GaF₃ (gallium fluoride) [R3̄c], (101̄0) surface, slab thickness = 7.2 Å by HSE06 hybrid DFT => electron affinity 4.80 eV
ordered AlAs₀.₅Sb₀.₅ [Pmc2₁], (010) surface, slab thickness = 7.2 Å by HISS => electron affinity 3.84 eV
BeNaP [P6₃/mmc], (112̄0) surface, slab thickness = 7.3 Å by DFT (PBEsol) => electron affinity 2.92 eV
LaH₂I [R3̄m], two-dimensional crystal, 2 ML by MGGAC => electron affinity 3.86 eV
Li2PdI6 [P-31m], sheet, 2 layers by mBEEF => electron affinity 5.45 eV
ZnCd₂S₃ [P6₃mc], (101̄0) surface, slab thickness = 10.4 Å by HSE06 hybrid DFT => electron affinity 3.88 eV
ZrP2O7 [Pnnm], (001) surface, 5.4 Å film by DFT-LDA => electron affinity 5.29 eV
CaHI (calcium hydride iodide) [P4/nmm], two-dimensional crystal, thickness 1 layer by PBEsol+D3(BJ) => electron affinity 2.73 eV
HgZn2S3 [P21], (110) surface, 7.6 Å film by DFT-LDA => electron affinity 4.34 eV
Ca₄PBr₅ [C2/m], (010) surface, slab thickness = 6.2 Å by r²SCAN+SOC => electron affinity 2.64 eV
ZnBeSe₂ [Pmn2₁], (100) surface, slab thickness = 9.5 Å by HLE17 => electron affinity 3.98 eV
K2TeBr4I2 [C2/m], (001) surface, 12.9 Å film by GAM => electron affinity 3.77 eV
PrNaS₂ [R3̄m], (112̄0) surface, slab thickness = 4.1 Å by DFT (PBEsol) => electron affinity 3.49 eV
Ga₃N₂P [Imm2], (100) surface, slab thickness = 5.1 Å by DFT (PBEsol) => electron affinity 4.36 eV
Bi2Se2Te, sheet by DFT (PBEsol) (remark: doubtful) => electron affinity 4.57 eV
alpha-cristobalite beryllium fluoride [P4₁2₁2], (001) surface, slab thickness = 9.9 Å by WC => electron affinity 1.92 eV
In2Ga2P3As [P3m1], (11-20) surface, 4.0 Å film by r²SCAN+D3(BJ) => electron affinity 3.66 eV
cubic potassium hexafluorogermanate, (110) surface, slab thickness = 5.8 Å by DFT (PBEsol) => electron affinity 2.20 eV
SnZn₂SiN₄ [Pmn2₁], (010) surface, slab thickness = 11.2 Å by r2SCAN meta-GGA => electron affinity 3.85 eV
CuIn2AsSe2 [I-4m2], (100) surface, 4.2 Å film by DFT (PBEsol) => electron affinity 4.29 eV
YSr₂SbO₆ [P2₁/c], (010) surface, slab thickness = 11.7 Å by HSE06 hybrid DFT => electron affinity 2.67 eV
ordered In₀.₈Al₀.₂N [Cm], (010) surface, slab thickness = 5.1 Å by HISS => electron affinity 4.05 eV
LaSeO3F [P21/m], (001) surface, 6.7 Å film by DFT (PBEsol) => electron affinity 1.69 eV
SnKFI₂ [P2₁/m], two-dimensional crystal, thickness 1 layer by r²SCAN+D3(BJ) => electron affinity 2.62 eV